Compound, Case, Theory, Remark, Charge state stable for all Fermi levels in the Si band gap [e]
regular Si-Si bond site near the interface in model 2 of the SiO2/Si(001) stack, "d = 1.9 Å into Si from interface 1, site coordinated by 2 O and 2 Si atoms", TASK, one site in one model; shallow levels aren't counted, 0.00
O interstitial close to the Si(001)/Si4O5N2 interface, "0.5 Å into the amorphous Si4O5N2 from interface 2, bonded to 2 Si at charge 0", DFT-HSE06, one site in one model; shallow levels aren't counted; the defect moves or rebonds away from this site, 0.00
N DB (two Si backbonds) + H near the Si3N4/Si(001) interface, 3.1 Å from interface 1 on the amorphous Si3N4 side, DFT-HSE06, one site in one model; shallow levels aren't counted; a lower structure may be missing, 0.00
Si dangling bond (backed by two Si and one O) with added OH near the interface of HfO2 on Si(001), "0.5 Å inside the Si from interface 1, where its top (001) surface meets HfO2", DFT-r2SCAN, one site in one model; shallow levels aren't counted; a lower structure may be missing, 0.00